Compound, Space group, System, Functional, Calculated largest eigenvalue gap in the neighborhood of the Fermi level [eV], Calculated energy gap between occupied and unoccupied states [eV]
cesium monosilicide (CsSi), "I4_1/acd, no. 142", "substitutional Rb impurity at the Cs site (12-fold site), 1 in 16", hybrid DFT (HSE06), 1.655, 1.655